Crystal  Case  Functional  Remark  Result
reaction Rh(EtCp)(CO)2(g) → Rh(s) + 19/20 cyclo[C(CHCH3)CHCHCHCH](g) + 2 CO(g) + 7/20 CH4(g)  -  ωB97M-V with measured sublimation enthalpies  this method missed its lab check  ΔH_298K for the reaction 1.06 eV
reaction Ti(N(CH3)2)2Cl2* → Ti(N(CH3)2)Cl2* + N(CH3)2* on Al-terminated Al3Ti(110)  -  rev-vdW-DF2  this method puts whole depositions too far uphill  energy change of the surface reaction, each species adsorbed on its own -0.13 eV
an adlayer of atomic Ti on Si/Ti-terminated Ti5Si3(0001)  1.44 nm² cell  RPBE//rev-vdW-DF2  not checked against measurements; its magnetic state may differ from rev-vdW-DF2's  mean formation energy per adsorbate under Ti-rich conditions (μ_Ti of the bulk solid) at 0.7 nm⁻² -0.03 eV; mean formation energy per adsorbate under Ti-rich conditions (μ_Ti of the bulk solid) at 2.8 nm⁻² -0.05 eV; mean formation energy per adsorbate under Ti-rich conditions (μ_Ti of the bulk solid) at 4.2 nm⁻² -0.05 eV; mean formation energy per adsorbate under Ti-rich conditions (μ_Ti of the bulk solid) at 15.3 nm⁻² 0.07 eV; mean formation energy per adsorbate under Ti-rich conditions (μ_Ti of the bulk solid) at 16.0 nm⁻² 0.06 eV
gas-phase reaction AuMe(PH3) → AuMe + PH3  -  CCSD(T)//PBE0-D3(BJ)  -  DH_298 (bond dissociation enthalpy) 136.6 kJ mol⁻¹
Cu2O(100) with 5.6 bridging OH per nm² (a model of copper's native oxide)  bis(cyclopentadienyl)ruthenium adsorbed, 1.43 nm² cell  r2SCAN+rVV10  -  closest H···Cu contact, H of the molecule to Cu of the surface 2.48 Å; Q_Bader(adsorbate) 0.00 e
gas-phase ion-pair formation e⁻ + ZrCp(NMe2)3 → Zr(NMe2)3⁺ + Cp⁻ + e⁻  -  r2SCAN-D4//ωB97X-D3(BJ)  not checked against measurements  reaction threshold energy from thermochemistry at 0 K 7.33 eV
N atom at an interstitial site inside a suspended 2H-MoSe2 monolayer  -  HSE06  the same atoms are lower as another defect; the spin is unsure; such sites, shapes and spins missed their lab check  overall spin moment when the charge is -1 0.0 Bohr magnetons
gas-phase reaction Si(tBu)Cl3 → SiHCl3 + Me2C=CH2  -  ωB97M(2)//PBE0-D3(BJ)  not checked against measurements  reaction enthalpy change, ΔH_rxn (298 K) 130.8 kJ mol⁻¹